First-principles data

We ran r2SCAN+rVV10 on Co-for-Mo substitution in a freestanding 2H-phase MoSe₂ monolayer (remark: such values missed their lab check) and found that its (2+/+) charge transition level above the VBM is -0.58 eV, its (2+/+) charge transition level below the CBM is 2.15 eV, its vacuum-referenced (+2/+1) charge transition level is -6.16 eV, its (+/0) charge transition level above the VBM is 0.30 eV, its donor ionization energy (+/0) is 1.27 eV and its vacuum-referenced (+1/0) charge transition level is -5.28 eV.
When interstitial oxygen (Oᵢ) in β-Si₃N₄ [P6₃/m] is calculated with hybrid DFT (HSE06) (remark: a lower state may be missing; a charge may not be stable; the carriers may be the host's own; the host's gap may be too narrow; this method missed its lab check), the (2+/+) charge transition level above the VBM is 0.01 eV, the (2+/+) charge transition level below the CBM is 5.76 eV, the (+/0) charge transition level above the VBM is 0.07 eV and the donor ionization energy (+/0) is 5.69 eV.